| crystal | space group | method | result |
|---|---|---|---|
| TaHf2AlB8 | P6/mmm | DFT-r2SCAN | calculated density 9.635 g cm⁻³; ⟨d_NN⟩ 2.001 Å; cell length a 3.082 Å; c lattice constant 13.65 Å; avg. NN distance at the Hf site (12 neighbors) 2.514 Å |
| CdHgZn5O7 | R3m | DFT-r2SCAN | calculated density 6.840 g cm⁻³; ⟨d_NN⟩ 1.986 Å; cell length a 3.283 Å; c lattice constant 58.68 Å; avg. NN distance at the O site (4 neighbors) 2.048 Å |
| Li4Al4SiGe3 | P-43m | DFT-PBEsol | calculated density 3.025 g cm⁻³; ⟨d_NN⟩ 2.563 Å; cell length a 5.939 Å; mean nearest-neighbour (NN) distance of germanium for a coordination number of 8 2.574 Å; mean nearest-neighbour (NN) distance of silicon for a coordination number of 8 2.565 Å |
| AuBr2ClNa4 | P2/m | DFT-r2SCAN | calculated density 3.954 g cm⁻³; ⟨d_NN⟩ 2.913 Å; cell length a 7.193 Å; b 4.128 Å; c lattice constant 7.258 Å; β (conventional cell) 109.3 deg |
| potassium silver zinc sulfide (KAgZnS2) | P2/c | DFT-r2SCAN | calculated density 3.770 g cm⁻³; ⟨d_NN⟩ 2.561 Å; cell length a 7.225 Å; b 6.343 Å; c lattice constant 5.802 Å; β (conventional cell) 113.6 deg |
| Ge5C | Imm2 | DFT-r2SCAN | calculated density 5.556 g cm⁻³; ⟨d_NN⟩ 2.159 Å; cell length a 3.740 Å; b 11.27 Å; c lattice constant 5.323 Å; mean nearest-neighbour distance of Ge 2.192 Å |
| hafnium niobium nitride (Hf3NbN4) | Pmm2 | DFT-PBEsol | calculated density 12.43 g cm⁻³; ⟨d_NN⟩ 2.249 Å; cell length a 3.028 Å; b 5.748 Å; c lattice constant 5.254 Å; avg. NN distance at the Hf site (6 neighbors) 2.271 Å |
| ordered Na0.5Li0.5BeBi | P-3m1 | DFT-PBEsol | calculated density 6.185 g cm⁻³; ⟨d_NN⟩ 2.716 Å; cell length a 4.247 Å; c lattice constant 8.007 Å; avg. NN distance at the Bi site (3 neighbors) 2.592 Å |